Computed values

Formula, System, Functional, Remark, "ΔE_B(O 1s, initial state) with respect to the pristine-film O average [eV]", Initial-state O 1s core-level shift (CLS) from the same atom's binding energy in the pristine structure [eV]
low-density non-crystalline InGaZnO4 (mass density 5.53 g/cm³), "O atom (bonded to 1 Ga and 2 Zn; 3.20 Å from the defect) at an O vacancy holding two H (charge +2; as one H on metal and a hydroxyl; the missing O was bonded to 1 Ga and 2 Zn; nearest metals Ga at 2.1 Å, Zn at 2.2 Å, Zn at 2.5 Å, Zn at 3.3 Å and Ga at 3.9 Å)", r2SCAN meta-GGA, "not checked against measurements; a learned potential made the glass; without the cell's charged background, about 0.2 eV higher per unit of positive charge; with the core hole its sign may differ", -0.32, 0.14